DFT results

- Er6Ni2Sn (space group Immm): r2SCAN states at Fermi level with spin-orbit coupling 0.78 per eV per atom